Computed values

- galaxite (MnAl2O4): PBE maximum local spin moment 3.865 Bohr magnetons; vs experiment: ordered moment 3.91 μB (cubic, for Mn, 4.2 K)
- CeGa2Al2 (I4/mmm), (100) surface, 4.2 Å film: PBE maximum local spin moment 0.819 Bohr magnetons
- hexagonal FeTe: HSE06 maximum local spin moment 2.711 Bohr magnetons; vs experiment: FeTe (P4/nmm): ordered moment 2.3 μB (for Fe, approximate)
- FePS3 (#12), freestanding sheet, thickness 1 layer: LDA maximum local spin moment 3.113 Bohr magnetons
- MgTaNbO6 (#113), W-on-Nb substitution, substituted fraction x = 1/4: PBEsol (remark: doubtful: differences from other cells or methods may come from unequal k-meshes, smearings or other settings) maximum local spin moment 0.185 Bohr magnetons
- CoSi2, (111)-oriented slab, thickness ~12 Å, V replacing the outermost Si atoms: PBEsol (remark: doubtful) maximum local spin moment 0.227 Bohr magnetons
- Fe2O3 (#167): HSE06 maximum local spin moment 0.892 Bohr magnetons; vs experiment: Fe2O3 (α, R-3c): ordered moment 4.9 μB (for Fe, 4.2 K)
- MnBi2Se2Te2 (#166): LDA maximum local spin moment 4.655 Bohr magnetons